First-principles data

formula & space group & system & functional & result \\
\hline
cubic SrTiO3 & Pm-3m, #221 & face: (1 0 0) & r2SCAN+rVV10 & surface energy of the lowest termination of (100) 1.17 J/m² \\
Y5Se2 & C2/c, #15 & face: (1 0 0) & DFT (LDA) & surface energy of the lowest termination of (100) 0.86 J/m²; work function of the lowest termination of (100) 2.98 eV \\